Calculations on cubic Zn₄OS₃ in P4̄3m with Boltzmann equation in the hybrid HSE06 yield an off-diagonal fraction κOD/κL at 300 K from phonon Boltzmann transport at the HSE06 level of 1.68 %, a lattice thermal conductivity anisotropy ratio κ_max/κ_min at 300 K (BTE, HSE06) of 1.00, a lowest principal lattice thermal conductivity κ_lat at T = 300 K with the HSE06 hybrid functional of 21.0 W m⁻¹ K⁻¹, a phonon ⟨Γ/ω⟩ at 300 K (HSE06, BTE) of 2.39 % and an orientationally averaged κph at T = 300 K from the BTE with HSE06 force constants of 21.01 W m⁻¹ K⁻¹.
Calculations on rock-salt yttrium antimonide with r²SCAN yield a bulk modulus K of 64 GPa. Experimentally, it has a bulk modulus of 66 GPa (NaCl type).
Calculations on the (102) surface of BaIrIn6 in P4/mmm with r²SCAN yield a surface energy γ of 0.69 J/m².
Calculations on monoclinic CaCu₄P₂ in P2₁/c with r²SCAN yield a ΔEf of -0.48 eV/atom.
With r²SCAN, we obtain for hexagonal Ni₂TiSi (101̄6) in P6₃/mmc (no spin) an E_vac − EF of 3.97 eV.
With r2SCAN+rVV10, we obtain for AuSb in P63/mmc a G of 19 GPa and an elastic modulus of 54 GPa.
With r²SCAN, we obtain for the (221) surface of Ta3Sb in Pm-3n an E_vac − EF of 3.88 eV.
With r2SCAN+U, we obtain for tetragonal CdNi₂O₄ in I4₁/amd a G of 42 GPa and an elastic modulus of 115 GPa.